Computed values

PBEsol run on Nb2TiC3 [P-3m1] finished: DOS near EF (about ±0.2 eV) = 0.326 states/eV per atom, G_Hill = 213.6 GPa, VRH Young's modulus = 518.4 GPa, elastic stiffness coefficient c11 = 582.1 GPa, elastic stiffness coefficient c12 = 148.2 GPa, elastic stiffness coefficient c13 = 178.4 GPa
PBE run on SrTl [Pm-3m] finished: DOS near EF (about ±0.2 eV) = 0.590 states/eV per atom, avg. Fermi velocity vF = 7.874 10⁵ m/s, G_Hill = 15.32 GPa, VRH Young's modulus = 38.00 GPa, elastic stiffness coefficient c11 = 37.47 GPa, elastic stiffness coefficient c12 = 17.81 GPa
LAK run on Li2IrGa [F-43m] finished: DOS near EF (about ±0.2 eV) = 0.275 states/eV per atom, avg. Fermi velocity vF = 8.744 10⁵ m/s
PBE run on HfNbC2 [P4/mmm] finished: DOS near EF (about ±0.2 eV) = 0.304 states/eV per atom, avg. Fermi velocity vF = 6.993 10⁵ m/s, G_Hill = 196.4 GPa, VRH Young's modulus = 474.5 GPa, elastic stiffness coefficient c11 = 520.2 GPa, elastic stiffness coefficient c12 = 173.6 GPa